DFT results

| compound | space group | theory | result |
|---|---|---|---|
| AuAsTeO$_6$ | No. 163 | DFT (r2SCAN) | real part of the dielectric function at 633 nm 4.4; imaginary part of the relative permittivity at 633 nm 1.5 |
| Sc$_8$P$_3$NSe$_3$ | No. 166 | DFT (r2SCAN) | unscreened Drude plasma energy 2.70 eV; smallest principal Drude plasma energy ħω_p 2.13 eV; position of the lowest plasmon resonance 17.64 eV; percentage of solar radiation absorbed by an opaque slab 59 %; visible light transmittance of a 10 nm film 55 %; hyperbolic bandwidth 0.00 eV |
| V$_2$CsCl$_6$ | No. 12 | hybrid DFT (HSE06) | maximum magnitude of the atomic-sphere moment μ(V) 2.42 Bohr magnetons |
| molybdenum diarsenide | No. 12 | DFT (r2SCAN) | unscreened Drude plasma energy 2.80 eV; smallest principal Drude plasma energy ħω_p 1.94 eV; position of the lowest plasmon resonance 21.79 eV; percentage of solar radiation absorbed by an opaque slab 52 %; visible light transmittance of a 10 nm film 24 %; hyperbolic bandwidth 0.00 eV |
| ThNa$_4$S$_4$ | No. 12 | hybrid DFT (HSE06) | calculated minimum vertical gap between the valence and conduction bands 3.48 eV; calculated E$_{gap}$ with SO coupling 3.47 eV; calculated spin-orbit-corrected direct band-gap energy 3.47 eV |
| Fe$_2$TlKBr$_8$ | No. 2 | r²SCAN+U+rVV10 | calculated minimum vertical gap between the valence and conduction bands 2.18 eV; calculated E$_{gap}$ with SO coupling 2.10 eV |
| TlBr$_2$ | No. 88 | r²SCAN+rVV10 | formation energy relative to the convex hull 5 meV per atom; E$_{coh}$ per atom 2.48 eV atom⁻¹; volumetric mass density 5.73 g/cm3; formation energy E$_f$ calculated with spin–orbit coupling (SOC) -0.673 eV atom⁻¹ |
| Sn$_2$InNaF$_8$ | No. 10 | r²SCAN+rVV10 | shortest In–F bond length 2.01 Å; shortest Sn–F bond length 2.08 Å; shortest Na–F bond length 2.32 Å |